DFT results

We ran PBEsol on Al4P3N (space group P-43m, #215) and found that its volume is 17 Å³/atom.

When ordered Cd0.75Zn0.25S (space group Amm2, #38) is calculated with SevenNet-l3i5 (machine-learned potential), the volume is 25 Å³/atom.

When Mg3Cd3SeS5 (space group P31m, #157) is calculated with LAK, the volume is 25 Å³/atom.

We ran PBE on ordered In0.6Al0.4P0.2As0.8 (space group R3m, #160) and found that its volume is 26 Å³/atom.